DFT results

According to DFT (r2SCAN), an O vacancy (charge +1; the missing O was bonded to 1 In, 1 Ga and 2 Zn; nearest metals Ga at 1.9 Å, In at 2.0 Å, Zn at 2.0 Å, Zn at 2.8 Å and Zn at 2.9 Å) in a-In–Ga–Zn–O with cation ratio In:Ga:Zn = 5:1:6 (remark: not checked against measurements; a learned potential made the glass; it may ionize in a larger cell; this form is never the stable one in HSE06) has a root-mean-square width of the entire electron spin resonance spectrum arising from indium, gallium and hydrogen hyperfine interactions of 230.8 mT, a residual In, Ga and H hyperfine-induced ESR width without the dominant nucleus (SD of the full spectrum about its centre) of 21.7 mT and a PR_spin (fraction of cell, ≈160 atoms) of 0.072. According to B2GP-PLYP-D3(BJ)//ωB97X-D3(BJ), the SbO⁺ + OH⁻ channel in the electron-impact ion-pair dissociation of gas-phase SbO(OH) (remark: not checked against measurements) has a thermochemical threshold at 0 K of 9.85 eV. According to hybrid DFT (HSE06), an O vacancy with added H and F near the interface of amorphous HfO2 on amorphous InGa3Zn2O8 (0.7 Å into the a-InGa3Zn2O8 from interface 1) (remark: one site in one model; the passivant doesn't stay bonded at the defect) has a net spin polarization N↑ − N↓ in charge state +1 of 1 μ_B and a largest Hirshfeld atomic magnetic moment, on Ga, in charge state +1 of 0.31 μ_B. According to DFT (r2SCAN), gold-vacancy-assisted migration of gold-site tungsten in gold (Fm-3m) (path: the lowest for long-range travel) has a barrier height for migration of 1.47 eV. At the r2SCAN molecular dynamics level, the recoil ejection of Cl from the surface of chlorine-modified silicon (100) (starting surface: clean, p(2×2) asymmetric dimers, amount added: 13.5 atoms/nm²) (5.748 eV Cl recoil perpendicular to and away from the surface, outermost site, 1 Cl–Si surface bond, cell area 1.18 nm², 0 K, one run) shows a potential energy gain after 9.63 fs of 1.01 eV, a potential energy gain after 21.14 fs of 2.30 eV, a potential energy gain after 35.3 fs of 3.32 eV, a potential energy gain after 50.11 fs of 4.01 eV, a potential energy gain after 72.48 fs of 4.48 eV and a potential energy gain after 104.28 fs of 4.49 eV. According to transition-state theory on ωB97M-V//r2SCAN+rVV10, the reaction N-H* + SiMe3(NHSiMe3) → N-SiMe3* + SiMe3(NH2) (SiMe3(NHSiMe3) = hexamethyldisilazane) on amorphous Si3N4 with surface densities of 4.3 NH2 and 4.3 NH per nm² (1.16 nm² surface unit cell, gas-phase pressure of 10 Pa) (remark: r2SCAN+rVV10 missed its lab check on sticking probabilities; its edge-sharing tetrahedra may be unusually reactive; one patch of a glass that a learned potential made; the slab has a lower form) has an Arrhenius activation energy Ea with the adsorbed state as initial state, T = 250 °C of 1.77 eV, a decadic logarithm of the rate coefficient in s⁻¹ for reaction out of the adsorbed state at 250 °C of -5.0, a base-10 logarithm of the reverse rate coefficient in s⁻¹ at 250 °C of -6.7 and a log10 of the reaction probability at 250 °C of -15.6. At the B2GP-PLYP-D3(BJ)//ωB97X-D3(BJ) level, gaseous IrO4⁻ (triplet, anion of: iridium tetroxide) (remark: the singlet is spin-contaminated, so the true gap is probably about twice this) shows a ΔE_elec(singlet − triplet) of 0.15 eV. According to DFT-PBEsol, the band of the Hf-Cl stretch of Cl bonded to Hf (mixed with the motion of the slab's own bonds; 2 modes per cell) at the reacting site after the step Si-H* + HfCl4 → Si-HfCl3* + HCl on 4H-SiC(0001), with one H on each top Si atom (1.0 nm² cell) (remark: not checked against measurements; the product may have lower forms; less sure, as it couples to atoms that were held; rough, from few k-points) has an in-plane IR intensity per cell (x + y) of 130 km/mol. At the transition-state theory on optB88-vdW//r2SCAN+rVV10 level, the reaction HfCl4 → HfCl3* + Cl* on a-SiO2 (4.1 Si-CH3/nm²) (1.45 nm² surface unit cell, gas-phase pressure of 10 Pa) (remark: r2SCAN+rVV10 missed its lab check on sticking probabilities; an unconfirmed saddle; may include the release of crowding strain; one patch of a glass that a learned potential made; the slab may have a lower form; with estimated vibrations) shows a log10 of the net rate per site in s⁻¹ at 150 °C, for this reaction in the absence of competing ones of -11.4, a log10 of the net rate per site in s⁻¹ at 250 °C, for this reaction in the absence of competing ones of -9.2, a log10 of the net rate per site in s⁻¹ at 350 °C, for this reaction in the absence of competing ones of -7.6 and a log10 of the net rate per site in s⁻¹ at 450 °C, for this reaction in the absence of competing ones of -6.5. According to RPBE + transition-state theory with r2SCAN vibrations, a single zirconium atom adsorbed on the Si/Zr-terminated (111) face of ZrSi in the CrB structure (unreconstructed, termination with the lowest surface energy) (remark: the same calculation in r2SCAN missed its lab check on pure metals' adatoms; uses lower magnetic states in which it wasn't relaxed; the path runs obliquely to this direction) has a log10 of the single-defect diffusivity transverse to [1-10] in cm² s⁻¹ at 300 °C of -8.6, a decimal logarithm of the thickness-weighted surface mass diffusivity δD in cm³/s at 100 °C, across [1-10], in the stoichiometric crystal of -54.8, a decimal logarithm of the thickness-weighted surface mass diffusivity δD in cm³/s at 300 °C, across [1-10], in the stoichiometric crystal of -38.7 and a decimal logarithm of the thickness-weighted surface mass diffusivity δD in cm³/s at 400 °C, across [1-10], in the stoichiometric crystal of -34.2. According to r2SCAN with semicore states, an O atom (bonded to 2 In and 1 Ga at 1.82 to 2.13 Å) in a-In–Ga–Zn–O with cation ratio In:Ga:Zn = 2:2:1 (no defects, quench #1) (remark: such values missed their lab check; a learned potential made the glass) has a nuclear quadrupole coupling constant C_Q of ¹⁷O of 5.05 MHz. According to r2SCAN + T-matrix and Boltzmann transport, Pb_Al in alpha-alumina (charge state +1, free-carrier scattering neglected, defect concentration 1 × 10²⁰ cm⁻³) (remark: this method missed its lab check on dopants that give free carriers) has a mode-averaged phonon scattering rate at 2 THz due solely to defect-induced mass disorder of 6.1 ns⁻¹, a mode-averaged phonon scattering rate at 3 THz due solely to defect-induced mass disorder of 130 ns⁻¹, a mode-averaged phonon scattering rate at 4 THz due solely to defect-induced mass disorder of 530 ns⁻¹, a mode-averaged phonon scattering rate at 6 THz due solely to defect-induced mass disorder of 78 ns⁻¹, a mode-averaged phonon scattering rate at 8 THz due solely to defect-induced mass disorder of 69 ns⁻¹ and a mode-averaged phonon scattering rate at 12 THz due solely to defect-induced mass disorder of 43 ns⁻¹. At the rev-vdW-DF2 level, NH3 on F-precovered Mo(110) (7.1 F/nm²) (supercell area of 1.12 nm²) shows a net Bader charge of the adsorbate of 0.16 e, a change in work function due to adsorption of -0.78 eV and an upper end of the adsorbate's harmonic vibrational spectrum of 3424 cm^-1. At the ωB97X-D3(BJ) level, gaseous RuCl3⁻ (quintet, anion of: ruthenium trichloride) shows a Hirshfeld partial charge on ruthenium of 0.29 e, a Hirshfeld partial charge on each chlorine atom of -0.43 e, a Hirshfeld spin population on the Ru atom of 3.30 and a Hirshfeld ρs per Cl atom of 0.23. According to rev-vdW-DF2, the reaction RhH(PF3)3* → Rh(PF3)3* + H* on Si-terminated MnP-type RhSi(011) (axes b < a < c) has a length of the breaking Rh-H bond in the transition state of 2.17 Å, a magnitude of the imaginary vibrational wavenumber at the saddle point, slab kept rigid of 454 cm^-1, a Q_ads^TS (Bader, net) of -0.30 e and a ZPE(TS) − ZPE(reactant state) of -0.04 eV. At the rev-vdW-DF2 level, the ligand-elimination step CuCl* + Si* → Cu* + SiCl* on Cu(111) (remark: the saddle is only one stage's, and another may be higher; DFT didn't follow the whole path) shows a length of the breaking Cu-Cl bond in the transition state of 2.12 Å, a Cl-Si bond length in the transition state (forming bond) of 3.09 Å, a magnitude of the imaginary vibrational wavenumber at the saddle point, slab kept rigid of 53 cm^-1, a Q_ads^TS (Bader, net) of 0.15 e and a ZPE(TS) − ZPE(reactant state) of -0.01 eV. At the RPBE on rescaled rev-vdW-DF2 geometries level, N diffusion into the Al/Sc-terminated Al3Sc(111) surface (1.1 × 10¹⁴ N atoms/cm², migration from the most favorable site no deeper than 2.15 Å to the most favorable one 2.15–4.3 Å deep) (remark: not checked against measurements) shows a ZPE-uncorrected overall barrier of 1.25 eV. According to CCSD(T)//ωB97X-D3(BJ), the reaction TeF4(g) + e⁻ → TeF3⁺(g) + F⁻(g) + e⁻ (remark: not checked against measurements) has a thermochemical threshold at 0 K of 9.49 eV. At the ωB97X-D3(BJ) level, gaseous Al(OAc)2⁻ (singlet, rearranged, anion of: bis(acetato)aluminium) shows a zero-point energy of 2.796 eV. According to ωB97M-V//ωB97X-D3(BJ), the PFCl + Cl⁺ + 2e⁻ channel in the electron ionization of gas-phase PFCl2 (remark: not checked against measurements) has a thermochemical threshold at 0 K of 16.52 eV. According to ωB97X-D3(BJ), MoO2Br2 + SiH(CH3)3 → MoH(O)2Br + SiBr(CH3)3 (gas-phase ligand exchange) has a new Mo–H bond length in the first product of 1.70 Å, a Mayer bond order of the new Mo-H bond in the first product of 0.93, a net atomic charge of Mo in the first product by Hirshfeld partitioning of 0.83 e, a Si-Br distance (new bond, second product) of 2.24 Å, a MBO(Si–Br) for the new bond in the second product of 1.06 and a Hirshfeld charge at the Si center of the second product of 0.37 e. According to r2SCAN+rVV10, (cyclopentadienyl)tris(dimethylamido)hafnium adsorbed on a full inhibitor layer of trichloro(propyl)silane (bound by Si(nPr)Cl3 → SiC3H7* + 3 Cl*; 1.3 per nm²) on clean (110) surface of tungsten (surface cell area 1.48 nm²) (remark: the inhibitors move aside, over an unknown barrier) has a d_min(H_molecule–W_surface) of 2.13 Å, a Δz of the precursor's Hf from the undisturbed layer's top heavy atom, positive above it of 1.2 Å and a net Bader charge of the adsorbed molecule of 0.07 e. At the HSE06 ΔSCF level, an O atom (bonded to 3 Hf at 2.04 to 2.16 Å; 5.2 Å into the amorphous HfO2 from the interface at the N face (000-1) of GaN) in a stack of HfO2 on GaN(0001) (remark: atoms' shifts narrowly missed their lab check; one small model of the interface) shows a ΔBE(O 1s) vs. the amorphous HfO2 interior mean of -0.42 eV. At the DFT (r2SCAN) level, hydrogen interstitial (H_i) in a-In-Ga-Zn-O with In:Ga:Zn = 1:1:2 (q = -1, H–Zn = 1.60 and 1.91 Å, nearest O at 2.60 Å from H) (remark: a learned potential made the glass; this method's wavenumbers just missed their lab check) shows a maximum harmonic vibrational wavenumber of H of 1612 cm^-1 and a net Bader charge of H of -0.44 e. According to PBEsol on rescaled r2SCAN geometries (VASP), substitutional Al solute on the Ge site at a coherent (111) twin boundary in germanium (Fd-3m) (q = 0, including its carrier, as in heavily doped material) (remark: not checked against measurements) has an E_seg at the site nearest the fault plane, negative for binding of -0.004 eV. At the DFT (LDA) level, wurtzite-structure GaN with 33.3% of its cation sites occupied by Gd ((0001) thin film under -1% biaxial strain, one quasirandom Ga32Gd16N48 supercell) (remark: not checked against measurements) shows an electromechanical coupling coefficient k_t² of 6.0 %. According to r2SCAN-D4//ωB97X-D3(BJ), the gas-phase dissociative electron attachment e⁻ + BH2(PH3) → BH(PH3) + H⁻ (remark: not checked against measurements) has a thermochemical threshold at 0 K of 3.35 eV. According to r2SCAN+rVV10, HfCl4 adsorbed on a full inhibitor layer of pyrrole (bound by pyrrole + OH* → C4H4N* + H2O; 3.3 per nm²), less one molecule per cell, on a-HfO2 with a surface OH coverage of 6.7 per nm² (surface cell area 1.19 nm²) (remark: one patch of a glass that a learned potential made) has a d_min(Cl_molecule–Hf_surface) of 2.79 Å, a d_min(Hf_molecule–O_surface) of 2.11 Å, a Δz of the precursor's Hf from the undisturbed layer's top heavy atom, positive above it of -2.7 Å and a net Bader charge of the adsorbed molecule of -0.12 e. At the harmonic transition-state theory on optB88-vdW//rev-vdW-DF2 level, the reaction Ru(acac)3* → Ru(acac)2* + acac* on Ru(0001) (acac: acetylacetonate) (remark: the same calculation in rev-vdW-DF2 missed its lab check on barriers; an adsorbed state has a lower form, perhaps behind a barrier; DFT didn't follow the whole path) shows a log10 of the forward rate constant in s⁻¹ at 200 °C of 9.9, a log10 of the forward rate constant in s⁻¹ at 300 °C of 10.4 and a log10 of the forward rate constant in s⁻¹ at 400 °C of 10.7. At the DFT-PBEsol level, Zr on Ga's site in ZnInGaO4 (R3m) (ordered model, charge +1) (remark: its small supercell probably lowers the symmetry) shows a d(Zr–O) for the 3 closest O atoms of 1.99 Å, a force constant k of the Zr–O stretch (3 nearest O atoms) of 14.2 eV/Å², a Zr–O distance (4th nearest O atom) of 2.07 Å, a spring constant along the line from zirconium to the 4th closest oxygen atom of 7.0 eV/Å², a Zr–O distance (5th nearest O atom) of 2.07 Å and a spring constant along the line from zirconium to the 5th closest oxygen atom of 7.5 eV/Å². According to PBEsol + Boltzmann transport, CsCl-type RhAl(110) + 1 adsorbed Al atom per cell (simulation cell covering 100 Å² of surface) (remark: the same calculation in r2SCAN missed its lab check on pure metals; a wider cell would probably scatter more) has a 1 - p (0 for a specular surface) of 0.208, a direction-averaged (ρ − ρ_bulk)·d per surface of a thick film of 5.75 μΩ cm nm, a (ρ_film − ρ0)·t/2 for a thick film with two identical surfaces, j ∥ [001] of 6.54 μΩ cm nm, a (ρ_film − ρ0)·t/2 for a thick film with two identical surfaces, j ∥ [1-10] of 4.93 μΩ cm nm, a defect cross-section for diffuse scattering of 10.6 Å² and a surface-defect resistivity increase times thickness, referred to the clean surface, per 1 nm⁻² of defects of 2.93 μΩ cm nm. At the hybrid DFT (HSE06) level, H_i in the W(110)-electrode/amorphous HfO2/W(110)-electrode stack with 6.2 nm⁻² of excess O (1.2 Å from the terminating plane of the electrode at interface 1, density per area 8.8×10¹³ cm⁻²) (remark: one site in one model) shows a number of electrons the electrode gains from the defect, from Bader analysis of -0.33 and a charge state of the H atom by Bader charge partitioning of -0.41 e.